Simulation summary

non-crystalline InGaZnO4 carrying 6.9 OH per nm² of surface, surface O atom (bonded to H and Zn, and to Al of the adsorbate; donating an H bond to O; 1.3 Å below the adsorbate-free surface's top heavy atom) beside reacted AlMe3 (split into C2H6Al (on O) and CH3 (on Ga)), 0.86 nm⁻² coverage
functional: r²SCAN+rVV10
remark: one small patch, and a learned potential made the glass; the surface is metastable, as it has a lower form; other products may be lower
oxygen–hydrogen bond length: 0.97 Å
oxygen–zinc bond length: 2.21 Å
O–Al(ads) bond length: 1.78 Å
hydrogen-bond distance from the donated H to the O acceptor: 2.01 Å

polar orthorhombic (Pca21) ZrO2 with Si on 6.25% of the cation sites, (001) film at -1% biaxial strain, one quasi-random Zr30Si2O64 cell
functional: r²SCAN+rVV10
ρ: 5.926 g/cm³
effective infrared-active mode frequency: 299 cm-1

amorphous Si3N4 with 4.3 NH2 and 4.3 NH per nm², reaction [C2H4S2]H* + MoO2Cl2 → [C2H4S2]MoO2Cl* + HCl at a full inhibitor layer of 1,2-ethanedithiol (bound by ethanedithiol + NH2* → C2H5S2* + NH3; 3.4 per nm²), less one molecule per cell,, 1.16 nm² cell
functional: r²SCAN+rVV10
remark: one patch of a glass that a learned potential made; the reference layer relaxed to a lower form; the slab has a lower form
net Bader charge of the reacting S atom at the TS: -0.40 e
net Bader charge of the reacting H atom at the TS: 0.34 e
net Bader charge of the reacting Mo atom at the TS: 2.38 e
net Bader charge of the reacting Cl atom at the TS: -0.51 e

interstitial O in amorphous In-Ga-Zn oxide (In:Ga:Zn = 3:1:2), at a site where it rests at charge 0 as a peroxide ion, with O bonded to Ga at 1.95 Å, Zn at 2.38 Å, and O bonded to Zn at 1.98 Å, In at 2.40 Å, In at 2.50 Å
functional: HSE06 (relaxed in HSE06)
remark: a learned potential made the glass; not checked against measurements, and a related check on crystals missed; the RPA puts such levels lower in energy; one site in one model; includes a lasting rearrangement of the glass
E_CBM - E(0/-2): 0.68 eV

(0001) face of ruthenium with 25% of its hcp hollows filled by oxygen in a 2×2 superstructure, C atom (bonded to H, 2 C and Co, and to Ru of the surface) of intact adsorbed CoCp2, 0.99 nm⁻² coverage
functional: r²SCAN ΔSCF on r²SCAN+rVV10 geometries
remark: not checked against measurements
ΔE_B(C 1s) relative to C bound to 4 H in CH4(g), with the adsorbate-free work function φ added to the Fermi-referenced E_B: -0.69 eV
initial-state C 1s binding energy shift (vs. C bound to 4 H in gaseous CH4, work function of the adsorbate-free surface added): 3.79 eV
core-hole screening part of ΔE_B(C 1s) relative to C coordinated by 4 H in CH4(g), with the adsorbate-free work function Φ added: -4.48 eV

bixbyite In2O3, S replacing O, 1 × 10²⁰ neutral defects per cubic centimeter
functional: r²SCAN + T-matrix and Boltzmann transport
remark: this method missed its lab check
lattice thermal conductivity at 300 K with defect scattering from the mass difference only: 13.4 W/m-K
lattice thermal conductivity at 300 K with defect scattering from force-constant changes only: 12.2 W/m-K

clean W(110), reaction Mo(MeCp)(CO)2(NO) → O* + C8H7MoNO2* (Mo(MeCp)(CO)2(NO) = dicarbonyl(methylcyclopentadienyl)(nitrosyl)molybdenum) at a full inhibitor layer of (dimethylamino)trimethylsilane (bound by SiMe3(NMe2) → SiC5H14N* + ½ H2; 2.0 per nm²), 1.48 nm² supercell, gas pressure 10 Pa
functional: transition-state theory on r²SCAN+rVV10
remark: not checked against measurements; from a constrained structure, not a true saddle; the inhibitors move aside, over an unknown barrier; the top may be a constrained point on the way into the layer; with estimated vibrations
log10 of the frequency factor for reaction of the adsorbed molecule in s⁻¹ at 250 °C: 9.3
log10 of the surface reaction rate constant relative to the adsorbed state, k in s⁻¹, T = 250 °C: 5.9

isolated neutral Ag–Hf atom pair, lowest unrestricted SCF solution located
functional: scalar-relativistic LDA
remark: unlike r2SCAN's
number of unpaired electrons (n_α − n_β) at r = 0.7 Å: 3
number of unpaired electrons (n_α − n_β) at r = 1.8 Å: 1
number of unpaired electrons (n_α − n_β) at r = 2 Å: 1
number of unpaired electrons (n_α − n_β) at r = 2.2 Å: 1

AlRu (space group Pm-3m, no. 221), free-standing 0.63 nm thick (110) film, slab of 3 atomic layers, ordered Cl adlayer (7.9 atoms/nm²) on the top surface, 300 K, transport along [001]
functional: r2SCAN
remark: not checked against measurements; magnetic here, unlike the bulk, perhaps spuriously; functionals differ widely on its moments; the adsorbed atoms are so close that they probably repel and overlap
ballistic conductance per width G/W at -0.2 eV relative to the Fermi level: 9.24 G₀/nm
ballistic conductance per width G/W at -0.1 eV relative to the Fermi level: 8.03 G₀/nm
ballistic conductance per width G/W at +0.1 eV relative to the Fermi level: 5.77 G₀/nm
ballistic conductance per width G/W at +0.2 eV relative to the Fermi level: 5.07 G₀/nm

cation-codoped polar orthorhombic HfO2 containing La (3.12% of cation sites) and Nb (3.12% of cation sites), zero pressure, one Hf30LaNbO64 SQS
functional: r2SCAN
remark: not checked against measurements
bulk modulus K (VRH): 210 GPa
modulus of rigidity (Hill average): 112 GPa

non-crystalline HfO2 with 6.7 surface OH per nm², reaction O-H* + AlEt3 → O-AlEt2* + C2H6 (first ligand exchange), periodic surface cell, 1.19 nm²
functional: transition-state theory on RPBE//r²SCAN+rVV10
remark: r2SCAN+rVV10 missed its lab check on barriers; one patch of a glass that a learned potential made
log k (base 10, s⁻¹) referenced to the adsorbed state, T = 100 °C: 10.6
log k (base 10, s⁻¹) referenced to the adsorbed state, T = 200 °C: 10.9
log k (base 10, s⁻¹) referenced to the adsorbed state, T = 300 °C: 11.1
log k (base 10, s⁻¹) referenced to the adsorbed state, T = 400 °C: 11.2

β-Ga2O3, Co replacing Ga, charge +1, spin 1/2, on the Ga site with 6 O at a mean 2.00 Å, about Cs symmetry, nucleus: O with 1 Co at 1.84 Å and 2 Ga at 1.88 Å, 1.84 Å from the atom with the most spin
functional: HSE06
¹⁷O principal hyperfine coupling constant (smallest in magnitude): 4.08 MHz
oxygen-17 hyperfine interaction tensor eigenvalue with the middle absolute value: 12.6 MHz
¹⁷O A-tensor eigenvalue of largest magnitude: -42.5 MHz
core-polarization contribution to the ¹⁷O isotropic hyperfine coupling constant: 9.39 MHz

SF6 adsorbed on Cl-terminated Si(100)-(2×1) with one Cl per dimer atom, molecular adsorption, coverage 0.85 nm⁻²
functional: r²SCAN+rVV10
closest-contact distance between adsorbate F and surface Cl atoms not bonded to each other: 3.25 Å
maximum change in S–F bond length upon adsorption: 0.002 Å

gaseous IrH(CH3O)(MeCp)
functional: ωB97X-D3(BJ)
μ_tot: 3.17 D

non-crystalline SiO2 with 4.1 surface OH groups per square nanometer, reaction O-H* + SiH3(NiPr2) → O-SiH3* + HNiPr2 (SiH3(NiPr2) = (diisopropylamino)silane), 1.45 nm² supercell, gas pressure 10 Pa
functional: transition-state theory on HSE06-D3(BJ)//r²SCAN+rVV10
remark: r2SCAN+rVV10 missed its lab check on sticking probabilities; one patch of a glass that a learned potential made; the reference surface relaxed to a lower form; the slab has a lower form
k_B T² d ln k/dT for the reaction from the adsorbed state at 250 °C: 0.30 eV
log10 of the surface reaction rate constant relative to the adsorbed state, k in s⁻¹, T = 250 °C: 9.6
common logarithm of the rate coefficient for the reverse process (per second) at 250 °C: 8.3
log10 of the reactive sticking coefficient at 250 °C: -0.2

a-In-Zn-O (cation ratio In:Zn = 1:2), In atom (bonded to 5 O; 3.75 Å from the defect) at interstitial H (charge -1; as a hydroxyl; nearest metals Zn at 2.3 Å, Zn at 2.6 Å, Zn at 2.6 Å, Zn at 2.6 Å and Zn at 2.7 Å)
functional: r2SCAN
remark: such values missed their lab check, which had only other elements; a learned potential made the glass; it may ionize in a larger cell; metals trap two of the electrons, and in HSE06 such forms are almost never as stable as charge +1
¹¹⁵In NQCC (C_Q): -214 MHz
EFG asymmetry parameter η: 0.89

AlMe2Cl on clean Re(0001), molecular adsorption, coverage 0.95 nm⁻²
functional: vdW-DF2
remark: at best metastable, as a reacted form is lower in r2SCAN+rVV10
shortest Cl-Re bond length between adsorbate and surface: 2.69 Å

CH3N adsorbed on the (010) surface of NiSi with mixed Ni/Si termination (lattice parameters b < a < c)
functional: RPBE//rev-vdW-DF2
remark: the same calculation in rev-vdW-DF2 missed its lab check
formation energy taking CH4(g), NH3(g) and H2(g) as reference states: 0.72 eV

BHN(C(CH3)(NCH3))(CH3)* + H* formation from BH2N(C(CH3)(NCH3))(CH3)* on a (0001)-oriented Co surface
functional: r²SCAN+rVV10//rev-vdW-DF2
remark: the same calculation in rev-vdW-DF2 missed its lab check
transition-state energy relative to the adsorbed reactant: 0.49 eV
transition-state energy referenced to the vapour-phase reactant: -2.24 eV

the reaction SiHOH* → SiOH* + H* on Mo(110)
functional: rev-vdW-DF2
Si–H distance in the transition state, breaking bond: 1.83 Å
magnitude of the imaginary vibrational wavenumber at the saddle point, slab kept rigid: 243 cm-1
net Bader charge of the adsorbate at the transition state: -0.43 e
ΔZPE‡ (forward): -0.05 eV

adsorbed molybdenum cluster of 5 atoms on single-layer MoSe2, putative global minimum, unreacted with the surface
functional: rev-vdW-DF2
remark: the same calculation in r2SCAN+rVV10 missed its lab check
E_b = [n E_adatom/slab − E_cluster/slab − (n − 1) E_slab]/n: 2.79 eV
E/atom above the bulk metal: 2.83 eV
cohesive energy per atom of the adsorbed cluster, including its bonding to the surface, vs. free atoms (positive = bound): 3.93 eV

gaseous InH(NMe2)2, name: bis(dimethylamido)hydridoindium
functional: B2GP-PLYP-D3(BJ)//ωB97X-D3(BJ)
remark: not checked against measurements
IP_vert: 7.55 eV
adiabatic ionisation energy: 7.11 eV
AEA: 0.52 eV
E(neutral) − E(anion) at the anion's equilibrium geometry: 1.52 eV

Cr(CO)6 adsorbed on fluorinated α-Al2O3(0001), with 15.3 bridging F per nm², coverage 0.73 per nm², intact
functional: r²SCAN+rVV10
surface distortion energy: 0.00 eV
adsorbate distortion energy: 0.00 eV
E_int between the deformed adsorbate and surface: -0.38 eV
change in nonlocal dispersion energy on adsorption: -0.29 eV

amorphous Ga-Zn oxide (Ga:Zn = 2:1), Ga atom (bonded to 4 O at 1.82 to 1.93 Å) (the lower in coupling of 2 such), defect-free, quenched sample 2
functional: HSE06 on r²SCAN geometries
remark: such values missed their lab check; a learned potential made the glass
C_Q(⁷¹Ga): 24.0 MHz